Simulation summary

At the learned potential, on a structure that it relaxed and DFT didn't level, a (0001) slab of ZnSnBiSb (R3m, rhombohedral) shows a ML-potential ΔE_ads(CO) on the ML-relaxed, not DFT-relaxed, structure of -0.10 eV, a ML-potential ΔE_ads(COOH) on the ML-relaxed, not DFT-relaxed, structure of 0.60 eV and an adsorption energy of CO relative to that of COOH from a machine-learned interatomic potential (geometry optimized with the potential, not with DFT) of -0.69 eV.

According to r2SCAN meta-GGA, a (0001) slab of WNiP₂ (P6₃/mmc, hexagonal) (remark: on (0001)) has a r2SCAN activation energy for H₂S dissociation from the gas phase of 0.00 eV.

At the r2SCAN+rVV10 level, a (1 3 0) slab of Mg₄CdSe₅ (Cmc2₁, orthorhombic) shows a surface energy of 0.57 J m-2.

According to r2SCAN+rVV10, MgRh2Sb (Fm-3m) has an E_f of -0.54 eV/atom.

According to r2SCAN meta-GGA, V₁₂Ga₃Ge (Pmmm, orthorhombic) has a crystallographic density D_x of 6.90 g/cm^3, an energy above the lowest-energy combination of other phases of 36 meV per atom, a crystal binding energy relative to isolated atoms of 4.53 eV/atom and an electronic DOS g(E_F) of 1.08 per eV per atom.

At the the study of a molecule's splitting in DFT (r2SCAN, on a path from the gas that only a learned potential relaxed) level, a (1 1 0) slab of TaPd (P4/nmm, tetragonal) (remark: on (110)) shows a r2SCAN activation energy for H₂ dissociation from the gas phase of 0 eV.

According to DFT (PBEsol), a (1 0 0) slab of Sr₄Ir₆O₁₉ (I23, cubic) has an electron work function of 4.91 eV.

According to r2SCAN+rVV10, Ag₂CuPTe₄ (I4̄, tetragonal) has an E_f of 0.02 eV/atom.